one N atom replacing one O atom in amorphous Ga-Zn oxide (Ga:Zn atomic ratio 5:1) (O site, d(Ga–O) = 1.84, 1.92, 1.96 Å in the defect-free cell) was studied in DFT (r2SCAN) (remark: a learned potential made the glass; not checked against measurements, and a related check on crystals missed; one site in one model), where its reaction energy of filling the O vacancy (negative if favourable) (from ½N2, charge 0 when empty and -1 when filled, Fermi level at the conduction band minimum) equals -0.93 eV and its reaction energy of filling the O vacancy (negative if favourable) (from ½N2, charge +2 when empty and -1 when filled, Fermi level at the conduction band minimum) equals -0.73 eV.
gaseous Ir(OMe)2⁻ (triplet, anion of: dimethoxoiridium) was studied in ωB97X-D3(BJ), where its Ir-O distance (center to ligand) equals 1.931 Å and its O-Ir-O angle equals 180 degrees.
Within r²SCAN+rVV10, a top Al atom (originally bonded to 3 F and 3 O) carrying 1 HCOO (the surface has 1 F fewer) on fluorinated α-Al2O3(0001) with 10.2 F/nm² (restructured surface, 1.37 nm² supercell) (remark: the starting site has a lower form; the surface has many rebuilt forms, and lower ones may exist) is found to have a Bader charge of the Al atom of 2.62 e, a total Bader charge of the ligands of -0.84 e, an outward displacement of the Al atom of -0.06 Å, a length of the Al atom's shortest bond to the surface of 1.82 Å and a number of the Al atom's remaining bonds to the surface of 5.
thermal ALD of Ir on Ir(111) from IrH(PF3)4, then O2, then H2 (doses: 10 Pa for 2 s then 100 Pa for 10 s then 100 Pa for 10 s, with 5 s purges) was studied in a mean-field microkinetic model on optB88-vdW//rev-vdW-DF2 (worse than guessing on published processes) (remark: this model missed its lab check; unlimited, CVD-like growth from an endless supply of gas; not yet steady), where its net Ir growth per cycle (200 °C) equals 0.61 atoms/nm².
cleavage of bromine from surface-bound SiBr2Cl, with SiBrCl and Br both staying adsorbed, on C54-TiSi2(111) terminated by silicon was studied in RPBE//rev-vdW-DF2, where its activation barrier from the adsorbed reactant equals 0.05 eV.
Si (Fd-3m) with Te on 1.85% of the Si sites (9.2×10²⁰ cm⁻³) (periodic array of neutral dopants, at the undoped r2SCAN lattice, no spin-orbit coupling) was studied in DFT (r2SCAN) (remark: not checked against measurements), where its number of free electrons per dopant equals 2.
Within r²SCAN+rVV10, the etch step *NH2 + *NH → *N + NH3(g) (NH3 forming from NH2 and a neighbouring NH; once the site has reacted with 3 HCl) on pristine TiN(100) surface (lateral cell area of 1.16 nm²) (remark: its electronic state is in doubt; the initial surface may have a lower form; the saddle covers only a later part of the step) is found to have a zero-point correction to the activation barrier (from the start of the path) of -0.09 eV.
Within PBE0-D3(BJ)//ωB97X-D3(BJ), the gas-phase protolysis Ir(MeCp)(chd) + CH3OH → Ir(CH3O)(chd) + MeCpH (MeCpH: 1-methylcyclopentadiene, chd: 1,3-cyclohexadiene) (remark: the same calculation in ωB97M-V missed its lab check on transition metals' reaction enthalpies) is found to have a reaction enthalpy at 298 K of 172.7 kJ/mol.
Within hybrid DFT (HSE06), Si at the Al position in AlAs (ground-state structure at each charge state q) (remark: not checked against measurements) is found to have a change in formation energy at a hydrostatic volume change of -1.5% (charge +1, Fermi level at the valence band top) of -30 meV, a change in formation energy at a hydrostatic volume change of +1.5% (charge +1, Fermi level at the valence band top) of 30 meV, a change in formation energy at -2% biaxial strain in the (001) plane (charge +1, Fermi level at the valence band top) of 34 meV, a change in formation energy at +2% biaxial strain in the (001) plane (charge +1, Fermi level at the valence band top) of 170 meV, a change in formation energy at -1% strain under uniaxial stress along [110] (charge +1, Fermi level at the valence band top) of 51 meV and a change in formation energy at +1% strain under uniaxial stress along [110] (charge +1, Fermi level at the valence band top) of 42 meV.
Within PBE0-D3(BJ), the gas-phase reaction SeMe(vinyl) → SeMe + vinyl is found to have a Se-C distance to the leaving ligand in the reactant of 1.881 Å, a total Wiberg-Mayer bond order to the leaving ligand of 1.08, a relaxed force constant of the bond that breaks of 300 N/m, a Bader charge on the leaving ligand in the reactant of -0.20 e and an electronic dissociation energy to unrelaxed fragments of 346 kJ/mol.
An O atom (bonded to 1 In and 3 Zn; 2.52 Å from the defect) at an O vacancy holding two H (charge 0; as two H on metals; the missing O was bonded to 3 In; nearest metals In at 2.0 Å, In at 2.3 Å, In at 2.8 Å, Zn at 3.5 Å and Zn at 3.6 Å) in amorphous ternary oxide containing indium and zinc in a mole ratio of 1 to 5 was studied in LAK on r²SCAN geometries (remark: such values missed their lab check; a learned potential made the glass), where its quadrupole coupling C_Q of ¹⁷O equals -2.15 MHz.
the gas-phase F-loss channel [C5F12]⁺ → [CF3CFCF2CF2CF3]⁺ (isomerized) + F (parent molecule: perfluoropentane) was studied in ωB97M-V//ωB97X-D3(BJ) (remark: not checked against measurements), where its dissociation energy at 0 K equals 2.26 eV.
Within hybrid DFT (HSE06), La2Zn3Ge6 (Cmcm) (r2SCAN structure, axes c < a < b) is found to have a ballistic conductance per area (across the (001) plane) of 0.176 ×10¹⁵ S/m², a ballistic conductance per area (across the (100) plane) of 0.175 ×10¹⁵ S/m², a ballistic conductance per area (across the (010) plane) of 0.0988 ×10¹⁵ S/m², a ballistic conductance per area (across the (110) plane) of 0.173 ×10¹⁵ S/m², a ballistic conductance per area (across the (101) plane) of 0.189 ×10¹⁵ S/m² and a ballistic conductance per area (across the (011) plane) of 0.173 ×10¹⁵ S/m².
Within CCSD(T)//PBE0-D3(BJ), the gas-phase reaction SiBr3N(CH3)2 → SiBr2N(CH3)2 + Br (remark: not checked against measurements) is found to have a reaction enthalpy at 298 K of 377.8 kJ/mol.
Within ωB97M-V//ωB97X-D3(BJ), the reaction CH3Cl(g) + e⁻ → CH2Cl(g) + H⁻(g) (remark: not checked against measurements) is found to have a thermochemical threshold energy at 0 K of 3.43 eV.
Within r²SCAN+rVV10//rev-vdW-DF2, cyclo[C(CH2CH3)CH2CH2CH2CH2] adsorbed on Ru(10-15) (remark: the same calculation in rev-vdW-DF2 missed its lab check) is found to have a formation energy (against CH4(g) and H2(g)) of 4.21 eV.
gaseous W(iPr)Cl5⁻ (doublet, anion of: pentachloro(isopropyl)tungsten) was studied in ωB97X-D3(BJ), where its zero-point energy equals 2.726 eV.
the reaction CH3CNCH3* → CH3CNCH2* + H* on Al-terminated θ-CuAl2(001) was studied in rev-vdW-DF2, where its C-H distance in the transition state (breaking bond) equals 1.74 Å, its magnitude of the transition state's imaginary frequency (rigid slab) equals 512 cm-1, its net Bader charge on the adsorbate in the transition state equals -2.14 e and its zero-point correction to the forward barrier equals -0.14 eV.
Within DD-PBE0, Cl on O's site in amorphous InGaZnO4 of low density (5.24 g/cm³) (mean over sites) (remark: a learned potential made the glass; not checked against measurements) is found to have a reaction energy of filling the O vacancy (negative if favourable) (from ½Cl2, charge 0 when empty and +1 when filled, Fermi level at the conduction band minimum) of -1.71 eV and a reaction energy of filling the O vacancy (negative if favourable) (from ½Cl2, charge +2 when empty and +1 when filled, Fermi level at the conduction band minimum) of -3.18 eV.
The reaction SiHCl3 → SiHCl2* + Cl* (opening one of the surface's Si-Si bonds) on Si(100)-(2×1), with one H on each dimer atom (1.18 nm² cell) was studied in r²SCAN+rVV10 (remark: this method missed its lab check on barriers; a lower path may exist), where its activation barrier (from the adsorbed state) equals 2.45 eV and its transition-state energy (relative to the separated reactants) equals 2.16 eV.
Within RPBE on rescaled rev-vdW-DF2 geometries, a single Ga-for-Sc substitution 4.9 Å under the mixed Al–Sc termination of Al3Sc(111) (remark: the same calculation in rev-vdW-DF2 missed its lab check on pure metals) is found to have a substitution energy (Ga taken from gaseous GaH3 minus 3/2 H2, Sc returned to solid Sc) of 1.41 eV.
Within DFT (LDA), an antiparallel bilayer of SnSe2 sliding from AbC AcB to AbC BaC stacking (under a vertical pressure of 2 GPa, sites lettered from the bottom, anions in capitals) (remark: the same calculation in r2SCAN+rVV10 missed its lab check) is found to have a width of a shear domain wall (Frenkel-Kontorova model) of 2.03 nm.
Within PBE0-D3(BJ)//ωB97X-D3(BJ), the gas-phase dissociation SiI(OMe)2 → Si(OMe)2 + I (remark: not checked against measurements) is found to have a bond dissociation energy at 0 K of 1.54 eV.
gaseous BH2(OtBu) (name: (tert-butoxy)borane) was studied in binary-encounter-Bethe (BEB) theory on Hartree-Fock orbitals with an ωB97M-V threshold (remark: not checked against measurements), where its peak total electron-impact ionization cross section equals 14.0 Å² and its electron energy at the peak of the ionization cross section equals 80 eV.